First-principles data

a-InGaZnO4 at a low density of 5.24 g/cm³, In atom (bonded to 6 O at 2.07 to 2.64 Å), defect-free quenched configuration #3 / LAK on r²SCAN geometries (remark: such values missed their lab check, which had only other elements; a learned potential made the glass) / ¹¹⁵In C_Q: 220 MHz